Computed values

Crystal & Space group & Case & Method & Remark & Result \\
\hline
Al₃PAs₂ & #44 & - & GFN1-xTB (tight binding) & - & min. optical phonon freq. at Γ (imag. as negative) 67.63 cm^-1 \\
B1 caesium bromide & - & - & WC & - & volume 46.3 A^3/atom \\
rubidium tetrabromopalladate(II) & #123 & - & HSE06@PBE & - & calculated E_g^dir 2.744 eV \\
CdZn₂PAs & #99 & - & LDA & doubtful: it includes the strain energy of another functional's geometry & E_form 0.07 eV per atom \\
TiCr₃N₄ & #221 & - & AM05 & - & magnetization M 0.86 μB per atom \\
BAl₂P₂As & #44 & - & PET-MAD-S 1.6 (machine-learned potential) & - & E_form -0.36 eV per atom \\
WSbI & #187 & - & PBEsol & - & electronic density of states at the Fermi level N(E_F) 0.872 states/eV per atom \\
In₄Se₃S & #160 & - & HSE06 & - & calculated VBM–CBM gap 0.75 eV \\
TiMoCoAl & #47 & (010) biaxial strain, ε = +3% & r2SCAN+rVV10 & - & mean density of states in a window of roughly ±0.2 eV centred on E_F 1.074 states/eV per atom; average v_F 3.082 10⁵ m/s; energy difference ΔE with respect to the unstrained lattice 21.79 meV/atom; direction-averaged in-plane stress σ_ip (positive for tension) 8.153 GPa \\
W3Mo & P2/m & - & WC & - & mean density of states in a window of roughly ±0.2 eV centred on E_F 0.480 states/eV per atom; average v_F 7.392 10⁵ m/s \\
lithium nitridoferrate(III) & #72 & ε_[010] = +1.2%, uniaxial & PET-OMat-S (machine-learned potential) & - & volume 9.1 A^3/atom \\
Al₂SbAs & #115 & under 4 GPa pressure & HSE06 & - & calculated E_g^dir 1.309 eV \\